TiCu2Pd (P4/mmm) by HISS -> DOS within ~0.4 eV of E_F 0.313 states/eV per atom, DOS spin polarization near E_F 15.38 %, maximum local spin moment 1.420 Bohr magnetons
InGa3Te3S (P3m1), -2% biaxial strain in the (0001) plane by rVV10 -> computed E_g 0.38 eV
TiNbCuAl3 (R3m) by rev-vdW-DF2 -> computed E_g 0.00 eV
BaZnO2 (Cmcm), +3% biaxial strain in the (010) plane by rigid-ion Morse (force field) -> strain energy 10.08 meV/atom, average in-plane normal stress (+ tensile, − compressive) 3.371 GPa
YNiMnZn (#160) by SevenNet-l3i5 (machine-learned potential) (remark: doubtful: it relaxed to a cell whose proportions differ from the given one's by over 8%) -> single-crystal elastic constant C44 29.89 GPa, ν_H 0.376, longitudinal sound speed in the polycrystalline material 4.503 km/s, polycrystalline transverse sound velocity 2.008 km/s, Θ_D (elastic) 255.0 K
V6In2N (Fm-3m) by HSE06 hybrid DFT -> lowest zone-centre optic mode frequency (negative when imaginary) 120.1 cm^-1
In2Ga3AlSb6 (P3m1) by DFT (PBEsol) -> atomic volume 30.7 A^3/atom
InCdBiCl6 (#149) by HSE06 hybrid DFT (remark: doubtful) -> orientationally averaged effective hole mass (harmonic average) 1.924 m0
BeZn4S4Te (#160), uniaxial strain ∥ [11-20]: -3.6%, transverse dimensions constant by PET-MAD-S 1.6 (machine-learned potential) -> lowest zone-centre optic mode frequency (negative when imaginary) 36.17 cm^-1
GaAlP2 (#115), (001) plane strained biaxially by -0.5% by PET-OMAD-S (machine-learned potential) -> atomic volume 20.2 A^3/atom
Lu3InS6 (#146) by SevenNet-0 (machine-learned potential) -> atomic volume 23.7 A^3/atom
gamma-Ni2SiO4 by LMBJ -> magnetic moment per atom 0.57 μB/atom
ScZrTi2Bi2 (#107) by DFT (PBEsol) -> K_0 102 GPa
In4Sn (#12), (001) plane strained biaxially by -1.5% by PET-OMat-S (machine-learned potential) -> atomic volume 27.3 A^3/atom
TiPt2S2Se4 (#156), at a pressure of 1 GPa by rVV10 (remark: without LO-TO splitting) -> highest phonon wavenumber at q = 0 (without LO–TO splitting) 306 cm^-1
HgBe4SSe4 (#160) by DFT (PBEsol) -> formation enthalpy -0.65 eV atom⁻¹